DFT results

[DFT-HSE06] Dion–Jacobson layered perovskite CsSr2Nb3O10, substitutional Mo on the Nb site (6-fold site), site fraction 1/6: calculated largest energy gap near the Fermi level = 1.169 eV, calculated energy gap between occupied and unoccupied states = 0.000 eV